Computed values

Q: What does r2SCAN-D4//ωB97X-D3(BJ) give for the gas-phase electron-impact process ScCl₃·thf + e⁻ → ScCl₃ + thf⁺ + 2 e⁻ (thf: tetrahydrofuran) (remark: not checked against measurements)?
A: The thermochemical threshold energy at 0 K is 10.56 eV.

Q: What does CCSD(T)//ωB97X-D3(BJ) give for F atom elimination from TaF₄(NH₂) upon gas-phase electron capture to leave the TaF₃(NH₂)⁻ anion (remark: not checked against measurements)?
A: The thermochemical threshold energy at 0 K is 4.68 eV.